First-principles data

At the r²SCAN+rVV10 level, melt-quenched amorphous Si26C45N7H22 (at.%, mass density 2.226 g cm⁻³) (remark: a learned potential made the glass) shows a Young's modulus of 151.777 GPa, a mean coordination of 3.599, a mean bond length of 1.776 Å, a formation energy of 0.093 eV/atom and a pressure of -1.042 GPa.
According to r²SCAN+rVV10, melt-quenched amorphous C58H42 (at.%, mass density 1.821 g cm⁻³) (remark: a learned potential made the glass) has a Young's modulus of 124.077 GPa, a mean coordination of 3.382, a mean bond length of 1.464 Å, a formation energy of 0.126 eV/atom and a pressure of 6.329 GPa.
At the r²SCAN+rVV10 level, melt-quenched amorphous Si55C12H33 (at.%, mass density 1.803 g cm⁻³) (remark: a learned potential made the glass) shows a Young's modulus of 57.184 GPa, a mean coordination of 3.908, a mean bond length of 2.293 Å, a formation energy of 0.159 eV/atom and a pressure of -1.466 GPa.
At the r²SCAN+rVV10 level, melt-quenched amorphous B54H46 (at.%, mass density 1.792 g cm⁻³) (remark: a learned potential made the glass) shows a Young's modulus of 161.882 GPa, a mean coordination of 6.275, a mean bond length of 1.756 Å, a formation energy of 0.076 eV/atom and a pressure of 17.129 GPa.
At the r²SCAN+rVV10 level, melt-quenched amorphous C70Si20H10 (mass density 2.656 g cm⁻³) (remark: a learned potential made the glass) shows a Young's modulus of 280.606 GPa, a mean coordination of 3.602, a mean bond length of 1.698 Å, a formation energy of 0.448 eV/atom and a pressure of 6.224 GPa.
According to r²SCAN+rVV10, melt-quenched amorphous Si28B66O6 (mass density 2.515 g cm⁻³) (remark: a learned potential made the glass) has a Young's modulus of 214.421 GPa, a mean coordination of 5.037, a mean bond length of 1.894 Å, a formation energy of 0.062 eV/atom and a pressure of 0.581 GPa.
According to r²SCAN+rVV10, melt-quenched amorphous B66C34 (mass density 2.868 g cm⁻³) (remark: a learned potential made the glass) has a Young's modulus of 506.404 GPa, a mean coordination of 5.130, a mean bond length of 1.678 Å, a formation energy of 0.368 eV/atom and a pressure of 18.837 GPa.
According to r²SCAN+rVV10, amorphous Si68H32 at 1.885 g/cm³ (remark: a learned potential made the glass) has a Young's modulus of 59.754 GPa, a mean coordination of 4.000, a mean bond length of 2.351 Å, a formation energy of 0.199 eV/atom and a pressure of 0.124 GPa.
According to r²SCAN+rVV10, melt-quenched amorphous Si65N35 (at.%, mass density 2.270 g cm⁻³) (remark: a learned potential made the glass) has a Young's modulus of 130.859 GPa, a mean coordination of 3.570, a mean bond length of 2.031 Å, a formation energy of -0.440 eV/atom and a pressure of -5.884 GPa.
According to r²SCAN+rVV10, melt-quenched amorphous B75C9N16 (mass density 2.434 g cm⁻³) (remark: a learned potential made the glass) has a Young's modulus of 338.061 GPa, a mean coordination of 4.657, a mean bond length of 1.697 Å, a formation energy of -0.087 eV/atom and a pressure of -2.839 GPa.
At the r²SCAN+rVV10 level, melt-quenched amorphous Si28B36N7H29 (at.%, mass density 1.835 g cm⁻³) (remark: a learned potential made the glass) shows a Young's modulus of 73.556 GPa, a mean coordination of 4.720, a mean bond length of 1.935 Å, a formation energy of -0.007 eV/atom and a pressure of -0.032 GPa.
At the r²SCAN+rVV10 level, amorphous Si48N40H12 at 2.403 g/cm³ (remark: a learned potential made the glass) shows a Young's modulus of 145.724 GPa, a mean bond length of 1.880 Å, a formation energy of -0.652 eV/atom and a pressure of -2.876 GPa.
According to r²SCAN+rVV10, melt-quenched amorphous B78N22 (mass density 2.094 g cm⁻³) (remark: a learned potential made the glass) has a Young's modulus of 224.155 GPa, a mean coordination of 4.472, a mean bond length of 1.684 Å, a formation energy of -0.227 eV/atom and a pressure of -1.982 GPa.
According to r²SCAN+rVV10, melt-quenched amorphous Si44C56 (at.%, mass density 2.352 g cm⁻³) (remark: a learned potential made the glass) has a Young's modulus of 205.998 GPa, a mean bond length of 1.884 Å, a formation energy of 0.385 eV/atom and a pressure of -8.307 GPa.
At the r²SCAN+rVV10 level, melt-quenched amorphous Si42C58 (at.%, mass density 2.315 g cm⁻³) (remark: a learned potential made the glass) shows a Young's modulus of 191.179 GPa, a mean bond length of 1.859 Å, a formation energy of 0.435 eV/atom and a pressure of -6.272 GPa.
According to r²SCAN+rVV10, melt-quenched amorphous Si57H43 (at.%, mass density 1.706 g cm⁻³) (remark: a learned potential made the glass) has a Young's modulus of 43.653 GPa, a mean coordination of 3.982, a mean bond length of 2.352 Å, a formation energy of 0.158 eV/atom and a pressure of 0.028 GPa.